formula	space group	theory	elastic Debye temperature θD [K]
orthorhombic GaRh2Sc	Cmcm, no. 63	DFT (PBEsol)	333.1